Sr₂AlAu (space group Amm2, orthorhombic)
functional: LDA+SOC
density of states within about 0.2 eV of the Fermi level: 0.784 states/eV per atom
mean Fermi velocity: 3.391 10⁵ m/s

Ti₃SnH (space group Pm3̄m, cubic)
functional: LDA
density of states within about 0.2 eV of the Fermi level: 1.223 states/eV per atom

La₂Ag₂SiZn (space group P3m1, trigonal), in the unit cell of La₂Ag₂SiSn
functional: optB88-vdW
density of states within about 0.2 eV of the Fermi level: 0.959 states/eV per atom

MoSi (space group P4/nmm, tetragonal)
functional: PBEsol
density of states within about 0.2 eV of the Fermi level: 0.353 states/eV per atom
shear modulus (Hill average): 155.8 GPa
Young's modulus (Hill average): 382.8 GPa
elastic constant C11: 361.5 GPa
elastic constant C12: 159.4 GPa
elastic constant C13: 164.8 GPa

Nb3Mo5 (space group Im-3m)
functional: LDA
density of states within about 0.2 eV of the Fermi level: 0.487 states/eV per atom
shear modulus (Hill average): 103.6 GPa
Young's modulus (Hill average): 273.7 GPa
elastic constant C11: 454.4 GPa
elastic constant C12: 155.8 GPa
elastic constant C44: 80.78 GPa

Ba2Hg3Ga (space group Pmm2)
functional: HISS
remark: doubtful
density of states within about 0.2 eV of the Fermi level: 0.450 states/eV per atom

SrLaAg2Sb2 (space group P-3m1)
functional: HSE06
density of states within about 0.2 eV of the Fermi level: 0.317 states/eV per atom

CaZn3Ge (space group P4mm)
functional: WC
density of states within about 0.2 eV of the Fermi level: 0.253 states/eV per atom

In3Ir2Ag (space group P4/mmm)
functional: PBEsol
density of states within about 0.2 eV of the Fermi level: 0.362 states/eV per atom

MoCu₂Au₂ (space group P3̄m1, trigonal), in the unit cell of MoPd₂Au₂
functional: PBEsol
density of states within about 0.2 eV of the Fermi level: 0.556 states/eV per atom

NbV₂C (space group Cmcm, orthorhombic)
functional: PBEsol
density of states within about 0.2 eV of the Fermi level: 0.516 states/eV per atom

Ge₄Si₃C (space group Pm, monoclinic), biaxially strained by -3.6% in the (100) plane, cell otherwise fixed
functional: LDA
density of states within about 0.2 eV of the Fermi level: 0.150 states/eV per atom